First-principles data

Hf2SSeTe2 (Pmm2) | MACE-MPA-0 (machine-learned potential) | formation energy: -1.0 eV/atom
GdKSe2 (R-3m) | PBEsol+SOC | calculated band gap: 1.0 eV